First-principles data

HSE06 run on O vacancy with added NH near the interface of amorphous Al2O3 on amorphous InGaZnO4, distance from interface 1 into the amorphous Al2O3: 5.1 Å (remark: one site in one model; the passivant doesn't stay bonded at the defect; not checked against measurements) finished: binding energy (positive if bound) relative to a free NH radical (charge +1 before and after) = 4.05 eV
HSE06 run on O vacancy with added NH near the interface of amorphous SiO2 on amorphous InGaZnO4, distance from interface 2 into the amorphous InGaZnO4: 1.2 Å (remark: one site in one model; includes a wider rearrangement of the stack; a lower structure may be missing; not checked against measurements) finished: binding energy (positive if bound) relative to a free NH radical (Fermi level at mid-gap of amorphous InGaZnO4) = 2.99 eV
HSE06 run on O vacancy with added NH near the interface of amorphous HfO2 on amorphous In2O3, distance from interface 1 into the amorphous HfO2: 2.0 Å (remark: one site in one model; a lower structure may be missing; the passivant doesn't stay bonded at the defect; includes a wider rearrangement of the stack; not checked against measurements) finished: binding energy (positive if bound) relative to a free NH radical (charge +2 before and after) = 2.41 eV, binding energy (positive if bound) relative to a free NH radical (Fermi level at the VBM of amorphous In2O3) = 6.07 eV, binding energy (positive if bound) relative to a free NH radical (Fermi level at mid-gap of amorphous In2O3) = 4.03 eV